First-principles data

CaTiSi2O7 (No. 5) by r2SCAN => C46 8.6 GPa
chromium tantalum telluride (CrTa2Te6) (No. 2) by r2SCAN+rVV10 => NN Ta–Te separation 2.69 Å, NN Cr–Te separation 2.70 Å
ZrTi2Ir3 intermetallic (No. 123) by r2SCAN => formation enthalpy -0.9 eV atom⁻¹
rubidium yttrium copper fluoride (Rb2YCu3F12) (No. 5) by r2SCAN => NN Cu–F separation 1.88 Å, NN Y–F separation 2.19 Å, NN Rb–F separation 2.99 Å
CuTi3Sn2(PO4)6 (No. 1) by r2SCAN+U => C11 95.9 GPa, C12 8.3 GPa, C13 33.8 GPa, C22 96.3 GPa, C23 39.0 GPa, C33 122 GPa
Sc3FeZn2 intermetallic (No. 123) by r2SCAN => magnetic moment per atom 0.1 μ_B/atom
BiMnSn2Se5 (Cmc21) by r2SCAN+rVV10 => bulk modulus B0 23 GPa
Li6Ir2Ga intermetallic (No. 166) by r2SCAN => Bader partial charge averaged over Li sites 0.84 e, Bader partial charge averaged over Ir sites -2.17 e, Bader partial charge averaged over Ga sites -0.71 e
EuYIn2 (P4/mmm) by r2SCAN => electronic DOS at the Fermi energy 0.72 per eV per atom
CsGe2SbCl8 (No. 2) by r2SCAN+rVV10 => Vzz(Cs) 1.74 ×10²¹ V/m², EFG asymmetry parameter η at the Cs site 0.34, absolute value of the nuclear quadrupole coupling constant of cesium 0.144 MHz, highest NQR transition frequency for Cs 0.031 MHz, Vzz(Ge) -15.5 ×10²¹ V/m², EFG asymmetry parameter η at the Ge site 0.09
Zr2Rh3Ir3 (Pmmm) by r2SCAN => Zr-4d N(EF) per eV per Zr atom 0.44, Rh-4d N(EF) per eV per Rh atom 0.56, Ir-5d N(EF) per eV per Ir atom 0.66
yttrium tungsten nitride (YWN3) (No. 40) by r2SCAN shifted to the HSE06 gap => na(589 nm) 2.77, refractive index at 589 nm for light polarized along b 2.68, index of refraction for c-polarized light (589 nm) 2.76